## gas-phase dissociation Nb(O)HEt2 → NbHEt2 + O
ωB97M-V//ωB97X-D3(BJ) results
remark: not checked against measurements
bond dissociation energy at 0 K: 7.64 eV

## gas-phase dissociation La(NH2)(NMe2)2 → La(NH2)(NMe2) + NMe2
r2SCAN-D4//ωB97X-D3(BJ) results
remark: not checked against measurements
bond dissociation energy at 0 K: 3.23 eV